{"compound": "SrLiAs", "space_group": "#129", "method": "r²SCAN", "shear modulus [GPa]": 31, "Young's modulus [GPa]": 75}
{"compound": "BiCaK", "space_group": "#62", "method": "r2SCAN+rVV10", "shear modulus [GPa]": 13, "Young's modulus [GPa]": 34}